Simulation summary

Compound, Symmetry, Case, Functional, Remark, Surface energy σ [J m⁻²]
zinc-blende MgSe, F-43m, "(110) surface, 10.5 Å film", MACE-MPA-0 (machine-learned potential), -, 0.46
tetragonal CoPtPdNi, P4mm, "(1 1 0) surface, 5.6-Å-thick slab", PET-OMat-S (machine-learned potential), -, 2.00
monoclinic MoFeAl6, C2/m, "(0 1 0) surface, 3.6-Å-thick slab", SevenNet-l3i5 (machine-learned potential), -, 1.54
monoclinic ordered Hg0.25Zn0.75S, Cm, "(0 1 0) surface, 5.8-Å-thick slab", PBEsol, -, 0.41
orthorhombic YSc2InAlN5, Imm2, "(0 1 0) surface, 9.2-Å-thick slab", PET-OMat-S (machine-learned potential), -, 0.81
rock-salt AlN, -, "(1 1 0) surface, 7.2-Å-thick slab", PET-MAD-S 1.6 (machine-learned potential), -, 3.49
rhombohedral ordered HgSe0.4Te0.6, R3m, "(11-20) surface, 4.6-Å-thick slab", PBE, -, 0.06
orthorhombic HgSO4, Pmn21, "(1 0 0) surface, 9.8-Å-thick slab", PBEsol, -, 0.32
monoclinic Nb2W5, C2/m, "(0 0 1) surface, 15.7-Å-thick slab", PBEsol, -, 3.71
LaTh3Zn2, Fmm2, "(110) surface, 4.8 Å film", r2SCAN+SOC, doubtful: it includes the strain energy of another functional's geometry, 1.07
WMoSi4, Cmme, "(110) surface, 7.9 Å film", PET-OMAD-S (machine-learned potential), -, 2.71
AlGaN2, Pca21, "(100) surface, 11.0 Å film", PBE, -, 1.84
Sc4InN5, I4/mmm, "(110) surface, 6.8 Å film", PBEsol, -, 1.22
rhombohedral Pb4CdSTe4, R3m, "(11-20) surface, 6.6-Å-thick slab", PET-OMat-S (machine-learned potential), -, 0.32
tetragonal RhPb2, I4/mcm, "(1 0 1) surface, 4.4-Å-thick slab", PBEsol, -, 0.77
L10 NiFe, P4/mmm, "(101) surface, 16.5 Å film", PBE, -, 2.18